HSE06 hybrid DFT predicts that CsRhTe2 in #166 has a calculated least direct gap of 1.21 eV and a calculated band gap with spin-orbit coupling of 0.84 eV.

HSE06 hybrid DFT gives Si2OS3 in #13 a calculated least direct gap of 4.78 eV.